hexagonal Pd2Ge, -1% biaxial strain in the (0001) plane by DFT-PBEsol -> lowest optical phonon at the zone centre (negative if imaginary) 61.22 cm⁻¹
cubic SnCuMgLi (F-43m, No. 216) by DFT-PBEsol -> elastic constant C44 54.65 GPa, Drude plasma energy (mean over directions) 4.469 eV, resistivity times mean free path, ρλ (mean over directions) 21.97 10⁻¹⁶ Ω m², Poisson's ratio (Hill average) 0.282, longitudinal speed of sound in a polycrystal 4.443 km/s, transverse speed of sound in a polycrystal 2.447 km/s